Calculated properties

Crystal & Space group & System & Theory & Remark & Result \\
\hline
SiO$_2$(101) (α-cristobalite, 4.9 single silanols/nm²) & - & band of the bend of OH bonded to Si (mixed with the Si-O stretch of OH bonded to Si; motion of the slab's own bonds; the lower in wavenumber of 2 such; one mode per cell) at the reacting site before the step Hf-O-H* + SiMe3(NMe2) → Hf-O-SiMe3* + HNMe2 (earlier: HfCl4 binds at O-H and loses Cl as HCl, then H2O replaces the grafted group's Cl with OH, releasing HCl (three times)), simulation cell of 1.6 nm² & rev-vdW-DF2 & such values missed their lab check in r2SCAN+rVV10 & ω$_{harm}$ 975 1/cm \\
trigonal Ta$_2$N & P$\bar{3}$1m, trigonal & bound Br–vacancy pair, with the vacancy on the Ta site,, 7 Ta and 4 N around the bromine atom & r2SCAN+rVV10 on rescaled r2SCAN geometries & not checked against measurements; the lowest interstitial has a host atom off its site, which may take a high barrier to reach; in the undisturbed crystal it would dissolve less, bind to vacancies more strongly and perhaps move faster; the small cell strains the interstitial, raising its energy & E$_b$ of interstitial Br to the vacancy (no ZPE, E$_b$ > 0 for attraction) 5.96 eV; trapping energy of interstitial bromine at the vacancy (positive if trapping is favourable, including r2SCAN zero-point energy) 5.97 eV \\
monoclinic HfO$_2$ & - & La substitutional on Hf adjacent to an interstitial Li atom, charge +1, spin 1/2, about C1 symmetry, nucleus: Hf with 7 O at 2.01 to 2.21 Å, 2.21 Å from the atom with the most spin & DD-PBE0 on HSE06 geometries & - & local spin population from Voronoi analysis -0.005 electrons \\
thermal ALD of iridium on Ir(100) with Ir(CH$_2$CHCH$_2$)(CO)$_3$ as the precursor, followed by O$_3$ and then H$_2$ & - & doses: 10 Pa for 2 s then 100 Pa for 10 s then 100 Pa for 10 s, with 5 s purges & a mean-field microkinetic model on optB88-vdW//rev-vdW-DF2 (worse than guessing on published processes) & this model missed its lab check; the precursor already loosens a ligand as it lands; the model has no sink for the precursor's carbon, so any that stays limits growth; the window has gaps & ALD window start temperature (temperature scan 50 to 400 °C) 50 °C \\
[Ru(C$_5$H$_7$O$_2$)(OH)(H$_2$O)$_3$] species in an aqueous medium & - & octahedral, singlet, ligand bound by 2 carbonyl O; ligand, in any protonation state: acetylacetonate & B3LYP-D4/C-PCM with no outer waters & - & bond length between ruthenium and the ligand's carbonyl O 2.022 angstrom; d(Ru–OH) 2.066 angstrom; minimum Ru–O(H2O) bond distance 2.190 angstrom; longest Ru–OH2 bond length 2.218 angstrom \\
reaction Mo((CH3)3CN)2Cl2* → Mo((CH3)3CN)Cl2* + (CH3)3CN* on Mo(110) precovered with 9.1 CO per nm² & - & A = 1.75 nm² & harmonic transition-state theory on optB88-vdW//rev-vdW-DF2 & the same calculation in rev-vdW-DF2 missed its lab check on clean surfaces' barriers; the surface itself rearranges; the layer rearranges into a higher form than its reference, and a lower one may exist; it may split as it lands; a ligand has nearly left the adsorbed molecule; the barrier may be far too high, as the path may not begin at the reactant's lowest pose; only an estimate, as no saddle converged; may be too fast, as any rise to the separated fragments isn't counted & decadic logarithm of the forward rate coefficient in s⁻¹ at 200 °C -2.6; decadic logarithm of the forward rate coefficient in s⁻¹ at 300 °C 0.4; decadic logarithm of the forward rate coefficient in s⁻¹ at 400 °C 2.5 \\
clean Ge(100)-p(2×2) surface with asymmetric dimers & - & F atom (bonded to C; F-C 1.34 Å; one of 2 alike) of intact adsorbed hexafluorobutadiene, coverage 0.78 × 10¹⁴ cm⁻² & r2SCAN ΔSCF on r2SCAN+rVV10 geometries & not checked against measurements & core-level F 1s binding-energy shift relative to F bonded to C in gaseous C$_4$F$_6$, F-C 1.35 Å -1.72 eV; initial-state part of the F 1s shift (relative to F bonded to C in gaseous C4F6, F-C 1.35 Å) 0.05 eV; final-state (screening) part of the F 1s shift (relative to F bonded to C in gaseous C4F6, F-C 1.35 Å) -1.77 eV \\
isolated Cu adatom at the A-type step (square microfacet) of Ti(0001) & - & - & transition-state theory on PBEsol & the same calculation in r2SCAN+rVV10 missed its lab check on barriers; the program warned about an electronic state & ledge-diffusion hop rate per path along the step bottom at 25 °C 1.7e+07 s⁻¹; ledge-diffusion hop rate per path along the step bottom at 100 °C 1.9e+08 s⁻¹; ledge-diffusion hop rate per path along the step bottom at 250 °C 3e+09 s⁻¹; ledge-diffusion hop rate per path along the step bottom at 400 °C 1.4e+10 s⁻¹ \\
bulk CdTe (F-43m) in which 3.12% of the tellurium sites are occupied by arsenic (impurity density 4.5×10²⁰ cm⁻³) & - & ordered neutral dopants, r2SCAN+rVV10 lattice parameters of the pristine host, spin-orbit coupling neglected & LAK on r2SCAN geometries & not checked against measurements & v$_{doped}$/v$_{undoped}$ (band velocity at the Fermi surface, supercell folding corrected) 0.98; spectral weight of the unfolded band at the Fermi surface 87 %; relative As weight in the band's Fermi-surface states 7.4 %; fraction of the band on the replaced host atom prior to doping, at the Fermi surface 2.6 % \\
a free-standing (001) film of 6 cation layers cut from monoclinic (P21/c) HfO2 & - & 2×1 cell, bare, doped with 2 Dy for Hf and 1 O vacancy per 53 Å² cell, dopants in the second cation layer & r2SCAN+rVV10 & not checked against measurements; includes a lasting rearrangement of the host; the k-mesh can miss a band edge; 4f levels left out & depth of the valence band maximum below the vacuum level of the face near the dopants 8.03 eV; ionization energy I of the face farther from the dopants 7.42 eV; E$_{vac}$ − E$_{CBM}$ at the surface near the dopants 3.99 eV; E$_{EA}$ at the face opposite the dopant side 3.37 eV; computed bandgap (counting any surface states) 4.05 eV \\
cubic ordered In$_{0.25}$Al$_{0.75}$As & P$\bar{4}$3m, cubic & Re substitutional on Al, ordered alloy & DFT-HSE06 & a charge may not be stable & most positive stable charge state 2 e \\
cubic Rh & Fm$\bar{3}$m, cubic & substitutional Pt (Rh site) at the 1/2⟨110⟩ dislocation of edge character, b = 1/2⟨110⟩, ξ ∥ ⟨112⟩, (111) glide plane, defect repeated periodically every 9.3 Å along the line & DFT-PBEsol & the same calculation in r2SCAN missed its lab check in other metals & defect–dislocation interaction energy, with attraction counted as positive 0.13 eV \\